First-principles data

According to r2SCAN+rVV10, Ag2PO3 (P-31m) has a net magnetization of 0.00 μ_B/atom.

At the r²SCAN level, Nb4CP3 (P63/mmc) shows a net magnetization of 0.00 μ_B/atom.

At the r²SCAN level, IrSnNa3O5 (C2/m) shows a net magnetization of 0.00 μ_B/atom.

According to r2SCAN+U, FeCs3O4 (P-42m) has a net magnetization of 0.00 μ_B/atom.

At the r2SCAN+U level, CrC2O4 (C2/m) shows a net magnetization of 0.00 μ_B/atom.

According to r2SCAN+rVV10, MoVCsCl6 (P3m1) has a net magnetization of 0.00 μ_B/atom.

At the r²SCAN level, Ga2HfTe4 (P-3m1) shows a net magnetization of 0.00 μ_B/atom.

At the r2SCAN+U level, MoKRb2F6 (Fm-3m) (remark: the magnetic order is undecided) shows a net magnetization of 0.30 μ_B/atom.

At the HSE06 level, Be2SrF6 (P2) shows a net magnetization of 0.00 μ_B/atom.

According to HSEsol, cadmium silicon phosphide (I-42d) has a net magnetization of 0.00 μ_B/atom.

According to r2SCAN+U+rVV10, TiMnI4 (P2/m) (remark: the magnetic order is undecided) has a net magnetization of 0.00 μ_B/atom.

At the r²SCAN level, ThCs2Br6 (Fm-3m) shows a net magnetization of 0.00 μ_B/atom.

According to r²SCAN, EuBaSi4 (I-4m2) has a net magnetization of 0.00 μ_B/atom.

According to r2SCAN+U+rVV10, KCoCl3 (Pnma) has a net magnetization of 0.00 μ_B/atom.

According to PBE, ScLiCs2Cl6 (R-3m) has a net magnetization of 0.00 μ_B/atom.

At the r²SCAN level, InAuMg (Pnma) shows a net magnetization of 0.00 μ_B/atom.

According to r2SCAN+rVV10, TaTiS (P4/nmm) has a net magnetization of 0.00 μ_B/atom.

At the r²SCAN level, KCuFeSe2 (P21/c) shows a net magnetization of 0.00 μ_B/atom.

According to PBE, InAuDy (P-62m) (remark: 4f moments left out) has a net magnetization of 0.00 μ_B/atom.

At the r²SCAN level, Rb2LiVO4 (I-4) shows a net magnetization of 0.00 μ_B/atom.

According to r²SCAN, Co4La4O11 (Pm) has a net magnetization of 0.00 μ_B/atom.

According to r²SCAN, K2TiB2O6 (R-3m) has a net magnetization of 0.00 μ_B/atom.

At the r²SCAN level, C3PO2 (P1) shows a net magnetization of 0.00 μ_B/atom.

At the HSEsol level, ThTe2Se (Cmcm) shows a net magnetization of 0.00 μ_B/atom.